First-principles data

r2SCAN+rVV10 predicts that Ti<sub>5</sub>Fe<sub>4</sub>Rh [P4/mmm] (remark: doubtful) has a volume of 13.3 Å³/atom.
rVV10 gives Mn<sub>2</sub>Rh<sub>3</sub>Ge [P-3m1] an elastic constant C13 of 113.7 GPa, an elastic constant C33 of 320.6 GPa, an elastic constant C44 of 73.53 GPa, a largest spin moment on one atom of 3.679 μB, a magnetocrystalline anisotropy (positive for an easy axis) of 0.025 meV/atom and a magnetocrystalline anisotropy per volume (positive for an easy axis) of 0.283 MJ/m³.
TM predicts that Cs2 I6 K1 V1 [Fm-3m, No. 225] has a volume of 43.2 Å³/atom.
MS2 predicts that TaZnTl<sub>2</sub> [P4/mmm] has a density of states within about 0.2 eV of the Fermi level of 0.652 states/eV per atom and a mean Fermi velocity of 4.916 10⁵ m/s.
hybrid DFT (HSE06) gives In<sub>5</sub>N<sub>3</sub>As<sub>2</sub> [C2] an energy of formation of 0.01 eV/atom.
RPA@r2SCAN gives rutile SnO2 [P42/mnm] an energy relative to the Pbcn structure of -9.22 meV/atom.
PET-OMAD-S (machine-learned potential) gives AuCu<sub>2</sub>AsSe<sub>4</sub> [P-42m] a volume of 19.5 Å³/atom.
DFT (r2SCAN) gives IrGe<sub>4</sub> [P3<sub>1</sub>21] (under uniaxial strain of +2% in the [11-20] direction, other dimensions fixed) a density of states within about 0.4 eV of the Fermi level of 0.203 states/eV per atom, an energy relative to the unstrained cell of 4.250 meV/atom and a uniaxial stress, positive in tension of 3.839 GPa.
DFT (r2SCAN) gives Ca<sub>3</sub>MgTe<sub>4</sub>O<sub>16</sub> [C2] a volume of 12.6 Å³/atom.
M06-HF predicts that ordered AgIn<sub>0.5</sub>Ga<sub>0.5</sub>O<sub>2</sub> [P-31m] has an onset of strong absorption (10 per μm) of 11.71 eV, a reflectance at 589 nm of 6.647 %, a refractive index at 589 nm of 1.695, an extinction coefficient at 589 nm of 0.000, a refractive index at 193 nm of 1.789 and an extinction coefficient at 193 nm of 0.000.
Experimentally, MnNi (P4/mmm) has a = 2.6, c = 3.55 Å (L1_0, small primitive tetragonal cell). DFT (r2SCAN) predicts that L10 MnNi has a density of 7.841 g/cm³, a mean distance to the nearest neighbour of 2.543 Å, a lattice constant a of 2.638 Å, a lattice constant c of 3.458 Å and a mean distance from the Ni site to its 12 nearest neighbours of 2.575 Å.
optB88-vdW gives Pd<sub>3</sub>InSn<sub>2</sub>Sb<sub>6</sub> [R-3] a density of states within about 0.4 eV of the Fermi level of 0.529 states/eV per atom.